Computed values

Q: What does LDA give for the (10$\bar{1}$0) surface of h-MgO (P6$_3$/mmc, no. 194) (12.1 Å thick film)?
A: The conduction band minimum below the vacuum level is 2.50 eV.
Experimentally, MgO (Fm-3m) has an electron affinity of 1 eV.